DFT results

YFe2Co3 (P6/mmm) (transition: Curie) was studied in PBE force theorem, Monte Carlo, where its force-theorem Curie point equals 1358 K.
V3Co3O8 (#166) (transition: Curie) was studied in PBE force theorem, Monte Carlo, where its force-theorem Curie point equals 561 K.
Within PBE force theorem, Monte Carlo, MnCoSi (P-62m) (transition: Curie) is found to have a force-theorem Curie point of 620 K.
Within LDA force theorem, Monte Carlo, SnFe7 (#229) (transition: Curie) is found to have a force-theorem Curie point of 1171 K.